Calculations on the (100) face of BaSi (space group Cmcm) (4.9 Å thick film) with BLYP yield a calculated band gap of 0.0 eV.
With PBE, we obtain for the (10-10) surface of NbTa2O6 (space group P-3m1) (9.4 Å film) a density of states within about 0.2 eV of the Fermi level of 0.388 states/eV per atom.
Calculations on NbO2 (space group P63/mmc) with LDA yield a density of states within about 0.2 eV of the Fermi level of 0.725 states/eV per atom.
With PBEsol, we obtain for hexagonal Ag2O (space group P-3m1) (remark: doubtful: it includes the strain energy of another functional's geometry) a formation energy of 0.0 eV/atom. As measured, Ag2O (Pn-3m) has a formation enthalpy of -30.56 kJ/mol (298 K).
With PBE, we obtain for Cd6TeS3Se2 (space group Cm) a calculated band gap of 0.4 eV.
Calculations on ordered Al0.125In0.125Ga0.75Sb (space group F-43m) with PBE yield a volume of 31 Å³/atom.
Calculations on ordered Sn0.5Si0.5O2 (space group Pnc2) with PBE+D3 (remark: doubtful: it includes the strain energy of another functional's geometry) yield an energy of mixing from SnO2 and SiO2 in the Pbcn structure of 109.2 meV/atom.
Calculations on the (100) face of AlB2N3 (space group Imm2) (5.5 Å thick film) with HSEsol yield an ionization energy of 6.7 eV.